Simulation summary

NiAl in P213 by DFT (LDA) (remark: doubtful: it includes the strain energy of another functional's geometry) => E<sub>form</sub> -0.65 eV per atom [experiment: NiAl (CsCl type, Pm-3m): formation enthalpy -28.3 kcal/mol (298 K)]
TaVW<sub>2</sub> in Pmmm by PET-MAD-S 1.6 (machine-learned potential) => volume per atom 15.8 Å^3/atom